1. clean Al(111) surface, Cl atom (bonded to W) of intact adsorbed WCl5, areal coverage of 0.91 per square nanometer: r2SCAN on r2SCAN+rVV10 geometries (remark: may be in another magnetic state) initial-state Bader charge of Cl (no core hole) -0.54 e
2. pristine TiN(100), Cl atom (in Cl2Ti; bonded to Ti, and to Ti of the surface; one of 2 alike) of the adsorbed product of the step TiCl3* → TiCl2* + Cl* (earlier: TiCl4 dissociates at its bond to Cl), areal coverage of 0.86 per square nanometer: r2SCAN on r2SCAN+rVV10 geometries (remark: the product may have lower forms) initial-state Bader charge of Cl (no core hole) -0.68 e, QTAIM charge of Cl in the presence of the core hole, including the hole's charge -0.05 e, ΔN_Bader of the adsorbate (core-hole state minus ground state, overestimates charge transfer) 0.66
3. bare β-Ga₂O₃ (010) surface, Cl atom (bonded to 2 Ga of the surface) of reacted ZrCl4 (split into Cl3Zr (on Ga and O) and Cl (on Ga)), areal coverage of 0.73 per square nanometer: r2SCAN on r2SCAN+rVV10 geometries (remark: the surface is metastable, as it has a lower form; other products may be lower) initial-state Bader charge of Cl (no core hole) -0.52 e, QTAIM charge of Cl in the presence of the core hole, including the hole's charge 0.10 e, ΔN_Bader of the adsorbate (core-hole state minus ground state, overestimates charge transfer) 0.30
4. α-cristobalite SiO₂(101) slab carrying 4.9 NH₂ per nm² of surface, Cl atom (in Cl5Si2; bonded to Si; one of 5 alike) of the adsorbed product of the step N-H* + Si2Cl6 → N-Si(SiCl3)Cl2* + HCl (SiCl3 = trichlorosilyl), areal coverage of 0.61 per square nanometer: r2SCAN on r2SCAN+rVV10 geometries (remark: one of several forms of this termination; the surface is metastable, as it has a lower form; the product may have lower forms) initial-state Bader charge of Cl (no core hole) -0.74 e, QTAIM charge of Cl in the presence of the core hole, including the hole's charge 0.02 e, ΔN_Bader of the adsorbate (core-hole state minus ground state, overestimates charge transfer) 0.11, spread of the Cl 2p3/2 initial-state shifts across like atoms (highest minus lowest) 0.23 eV
5. fluorinated (001) surface of monoclinic HfO₂ with a bridging F coverage of 7.6 nm⁻², Cl atom (bonded to Cl, and to Hf of the surface) of intact adsorbed Cl2, areal coverage of 0.95 per square nanometer: r2SCAN on r2SCAN+rVV10 geometries (remark: one of several forms of this termination; the surface is metastable, as it has a lower form; less sure, as electrons probably drifted into a level that the hole pulls down) QTAIM charge of Cl in the presence of the core hole, including the hole's charge 0.38 e, ΔN_Bader of the adsorbate (core-hole state minus ground state, overestimates charge transfer) 0.35
6. clean rutile-TiO₂(110) slab, Cl atom (in Cl3Si; bonded to Si; Cl-Si 2.05 Å; one of 2 alike) of the adsorbed product of the step Si2Cl6 → SiCl3* + SiCl3* (SiCl3 = trichlorosilyl), areal coverage of 0.87 per square nanometer: r2SCAN on r2SCAN+rVV10 geometries (remark: the product may have lower forms) initial-state Bader charge of Cl (no core hole) -0.71 e, QTAIM charge of Cl in the presence of the core hole, including the hole's charge 0.02 e, ΔN_Bader of the adsorbate (core-hole state minus ground state, overestimates charge transfer) 0.26, spread of the Cl 2p3/2 initial-state shifts across like atoms (highest minus lowest) 0.18 eV
7. clean Ir(111) surface, Cl atom (bonded to Si, and to Ir of the surface) of intact adsorbed SiCl2, areal coverage of 0.98 per square nanometer: r2SCAN on r2SCAN+rVV10 geometries (remark: at best metastable, as a reacted form is lower) initial-state Bader charge of Cl (no core hole) -0.63 e, QTAIM charge of Cl in the presence of the core hole, including the hole's charge -0.07 e, ΔN_Bader of the adsorbate (core-hole state minus ground state, overestimates charge transfer) 0.73
8. Ag (#225), bound vacancy–chlorine pair, nearest neighbors of Cl: 12 Ag: DFT (r2SCAN) Bader charge on Cl -0.58 e, chlorine atomic volume V from Bader partitioning 19.2 Å^3
9. clean Rh(111) surface, Cl atom (in Cl2Ti; bonded to Ti, and to Rh of the surface; one of 2 alike) of the adsorbed product of the step TiCl3* → TiCl2* + Cl* (earlier: TiCl4 dissociates at its bond to Cl), areal coverage of 1.01 per square nanometer: r2SCAN on r2SCAN+rVV10 geometries (remark: the product may have lower forms) initial-state Bader charge of Cl (no core hole) -0.59 e, QTAIM charge of Cl in the presence of the core hole, including the hole's charge -0.03 e, ΔN_Bader of the adsorbate (core-hole state minus ground state, overestimates charge transfer) 0.64
10. clean Ta(110) surface, Cl atom (in BCl; bonded to B) of reacted BCl3 (split into BCl (on Ta) and 2 × Cl (on Ta)), areal coverage of 0.81 per square nanometer: r2SCAN on r2SCAN+rVV10 geometries (remark: other products may be lower) initial-state Bader charge of Cl (no core hole) -0.73 e, QTAIM charge of Cl in the presence of the core hole, including the hole's charge -0.10 e, ΔN_Bader of the adsorbate (core-hole state minus ground state, overestimates charge transfer) 0.84
11. clean Ru(0001) surface, Cl atom (bonded to 3 Ru of the surface; one of 2 alike) of reacted WCl6 (split into Cl4W (on Ru) and 2 × Cl (on Ru)), areal coverage of 0.99 per square nanometer: r2SCAN on r2SCAN+rVV10 geometries (remark: other products may be lower) initial-state Bader charge of Cl (no core hole) -0.46 e, QTAIM charge of Cl in the presence of the core hole, including the hole's charge -0.01 e, ΔN_Bader of the adsorbate (core-hole state minus ground state, overestimates charge transfer) 0.67, spread of the Cl 2p3/2 initial-state shifts across like atoms (highest minus lowest) 0.06 eV
12. one additional Cl atom incorporated in an amorphous TiN matrix, in one cell, at the highest saddle of the easiest endless path, with nearby atoms Ti 2.23, Ti 2.39, Ti 2.46, Ti 2.54, N 2.55, Ti 2.66, Ti 2.76 Å away: DFT (r2SCAN) (remark: a learned potential made the glass) Cl Bader charge -0.75 e, approximate partial atomic volume of chlorine 26.3 Å^3, maximum host-atom displacement d_max (found for nitrogen) 1.55 Å
13. clean W(110) surface, Cl atom (in ClOW; bonded to W, and to W of the surface) of reacted WOCl4 (split into ClOW (on W) and 3 × Cl (on W)), areal coverage of 0.88 per square nanometer: r2SCAN on r2SCAN+rVV10 geometries (remark: other products may be lower) initial-state Bader charge of Cl (no core hole) -0.62 e, QTAIM charge of Cl in the presence of the core hole, including the hole's charge -0.07 e, ΔN_Bader of the adsorbate (core-hole state minus ground state, overestimates charge transfer) 0.76
14. clean (0001) surface of hexagonal La₂O₃, Cl atom (in ClH2Si; bonded to Si, and to La of the surface) of reacted SiH2Cl2 (split into ClH2Si (on La and O) and Cl (on La)), areal coverage of 0.83 per square nanometer: r2SCAN on r2SCAN+rVV10 geometries (remark: other products may be lower) initial-state Bader charge of Cl (no core hole) -0.78 e
15. a-Ta₂O₅ (4.7 OH/nm²), Cl atom (bonded to Hf, and to Ta of the surface) of intact adsorbed HfCl4, areal coverage of 0.79 per square nanometer: r2SCAN on r2SCAN+rVV10 geometries (remark: one small patch, and a learned potential made the glass; the surface is metastable, as it has a lower form) initial-state Bader charge of Cl (no core hole) -0.66 e, QTAIM charge of Cl in the presence of the core hole, including the hole's charge 0.03 e, ΔN_Bader of the adsorbate (core-hole state minus ground state, overestimates charge transfer) 0.21
16. clean CoSi₂(111) with the surface stacking sequence Si/Co/Si, Cl atom (in Cl2Ga; bonded to Ga) of reacted GaCl3 (split into Cl2Ga (on Co and Si) and Cl (on Co and Si)), areal coverage of 0.91 per square nanometer: r2SCAN on r2SCAN+rVV10 geometries (remark: other products may be lower) initial-state Bader charge of Cl (no core hole) -0.53 e, QTAIM charge of Cl in the presence of the core hole, including the hole's charge 0.07 e, ΔN_Bader of the adsorbate (core-hole state minus ground state, overestimates charge transfer) 0.67
17. hydroxylated wurtzite ZnO(0001), with 5.6 bridging OH per nm², Cl atom (in Cl2HSi; bonded to Si; Cl-Si 2.11 Å) of reacted SiHCl3 (split into Cl2HSi (on O) and Cl (on Zn)), coverage 0.92 per nm²: r2SCAN on r2SCAN+rVV10 geometries (remark: the slab has an unscreened polarization field; other products may be lower) initial-state Bader charge of Cl (no core hole) -0.77 e, QTAIM charge of Cl in the presence of the core hole, including the hole's charge -0.02 e, ΔN_Bader of the adsorbate (core-hole state minus ground state, overestimates charge transfer) 0.16
18. clean Ti(0001) surface, Cl atom (in Cl4Mo; bonded to Mo, and to 3 Ti of the surface; one of 3 alike) of the adsorbed product of the step MoCl5 → MoCl4* + Cl*, areal coverage of 0.84 per square nanometer: r2SCAN on r2SCAN+rVV10 geometries (remark: the product may have lower forms) initial-state Bader charge of Cl (no core hole) -0.77 e, QTAIM charge of Cl in the presence of the core hole, including the hole's charge -0.20 e, ΔN_Bader of the adsorbate (core-hole state minus ground state, overestimates charge transfer) 0.57, spread of the Cl 2p3/2 initial-state shifts across like atoms (highest minus lowest) 0.12 eV
19. pristine (010) facet of Pnma NiSi (smallest lattice constant b), Cl atom (bonded to Si, and to Ni of the surface) of intact adsorbed SiMe2Cl2, areal coverage of 0.89 per square nanometer: r2SCAN on r2SCAN+rVV10 geometries (remark: the thin slab distorts; the surface is metastable, as it has a lower form; at best metastable, as a reacted form is lower) initial-state Bader charge of Cl (no core hole) -0.75 e, QTAIM charge of Cl in the presence of the core hole, including the hole's charge -0.11 e, ΔN_Bader of the adsorbate (core-hole state minus ground state, overestimates charge transfer) 0.33
20. bare GaN(10-10), Cl atom (in CH3AlCl; bonded to Al, and to Ga of the surface) of reacted AlMe2Cl (split into CH3AlCl (on Ga and N) and CH3 (on Ga)), coverage 1.01 per nm²: r2SCAN on r2SCAN+rVV10 geometries (remark: other products may be lower) initial-state Bader charge of Cl (no core hole) -0.75 e, QTAIM charge of Cl in the presence of the core hole, including the hole's charge -0.02 e, ΔN_Bader of the adsorbate (core-hole state minus ground state, overestimates charge transfer) 0.22
21. bare bixbyite In2O3(111), Cl atom (bonded to 2 In of the surface) of reacted TiCl4 (split into Cl3Ti (on In and O) and Cl (on In)), coverage 0.56 per nm²: r2SCAN on r2SCAN+rVV10 geometries (remark: other products may be lower) initial-state Bader charge of Cl (no core hole) -0.64 e, QTAIM charge of Cl in the presence of the core hole, including the hole's charge 0.04 e, ΔN_Bader of the adsorbate (core-hole state minus ground state, overestimates charge transfer) 0.27
22. NH₂/H-terminated Si(100)-(2×1) (one of each per dimer, all NH₂ on the same side of the dimer row), Cl atom (in ClH2Si; bonded to Si; accepting an H bond from N) of the adsorbed product of the step N-H* + SiH2Cl2 → N-SiH2Cl* + HCl, areal coverage of 0.85 per square nanometer: r2SCAN on r2SCAN+rVV10 geometries (remark: the product may have lower forms) initial-state Bader charge of Cl (no core hole) -0.78 e, QTAIM charge of Cl in the presence of the core hole, including the hole's charge 0.01 e, ΔN_Bader of the adsorbate (core-hole state minus ground state, overestimates charge transfer) 0.18
23. clean m-ZrO₂(1̄11), Cl atom (in C2H6ClSi; bonded to Si, and to Zr of the surface) of reacted SiMe2Cl2 (split into C2H6ClSi (on O and Zr) and Cl (on Zr)), areal coverage of 0.75 per square nanometer: r2SCAN on r2SCAN+rVV10 geometries (remark: other products may be lower) initial-state Bader charge of Cl (no core hole) -0.76 e, QTAIM charge of Cl in the presence of the core hole, including the hole's charge 0.00 e, ΔN_Bader of the adsorbate (core-hole state minus ground state, overestimates charge transfer) 0.16
24. clean Pd(111) surface, Cl atom (bonded to Mo, and to Pd of the surface; one of 2 alike) of intact adsorbed MoO2Cl2, areal coverage of 0.95 per square nanometer: r2SCAN on r2SCAN+rVV10 geometries (remark: at best metastable, as a reacted form is lower) initial-state Bader charge of Cl (no core hole) -0.47 e, QTAIM charge of Cl in the presence of the core hole, including the hole's charge 0.00 e, ΔN_Bader of the adsorbate (core-hole state minus ground state, overestimates charge transfer) 0.65, spread of the Cl 2p3/2 initial-state shifts across like atoms (highest minus lowest) 0.07 eV